Simulation summary

At the DFT (LDA) level, orthorhombic Al$_6$P$_5$As (space group C222, orthorhombic) shows an electron effective mass of 0.31 m_e.
At the GFN1-xTB (tight binding) level, GeSi9 (space group R3m) (-2.25% biaxial strain in the (0001) plane, other dimensions held) shows an energy relative to the unstrained structure of 15.48 meV atom⁻¹ and an average in-plane stress (σ$_{xx}$ + σ$_{yy}$)/2 (tensile > 0) of -5.280 GPa.
At the DFT-PBE level, orthorhombic VTa$_3$Se$_{10}$ (space group Pmm2, orthorhombic) shows an E$_f$ of -0.34 eV/atom.
At the DFT-r2SCAN level, rhombohedral Nb$_2$CN (space group R$\bar{3}$m, rhombohedral) shows a mean atomic volume of 11.1 Å3/atom.
According to PBE+D3(BJ), trigonal AlGaNP (space group P3m1, trigonal) (+1.6% biaxial strain in the (0001) plane) has a mean atomic volume of 15.6 Å3/atom.
According to DFT-r2SCAN, rhombohedral Al$_3$Co$_3$NbTi (space group R$\bar{3}$m, rhombohedral) has a N(E) within ~0.2 eV of E$_F$ of 0.486 states/eV per atom.
At the PET-OMat-S+D3(BJ) (machine-learned potential) level, Bi3TeSe2 (space group P-3m1) (+1.5% biaxial strain in the (0001) plane) shows an energy relative to the unstrained structure of 1.725 meV atom⁻¹ and an average in-plane stress (σ$_{xx}$ + σ$_{yy}$)/2 (tensile > 0) of 0.636 GPa.
At the DFT-PBE level, monoclinic Al$_3$ScO$_6$ (space group Cm, monoclinic) (on the lattice of GaAl3O6) shows a calculated smallest direct gap of 4.640 eV.
At the DFT-PBEsol level, InGa5PAs5 (space group P3m1) shows an E$_f$ of -0.28 eV/atom.
According to rSCAN, orthorhombic GeRuSe$_4$ (space group Cmmm, orthorhombic) (at 1 GPa) has a N(E) within ~0.2 eV of E$_F$ of 0.730 states/eV per atom.
At the DFT (LDA) level, monoclinic Pb$_3$SnSe$_2$Te$_2$ (space group Pm, monoclinic) shows a calculated bandgap of 0.36 eV.
According to revPBE, klockmannite CuSe (space group P63/mmc) has a N(E) within ~0.4 eV of E$_F$ of 0.335 states/eV per atom.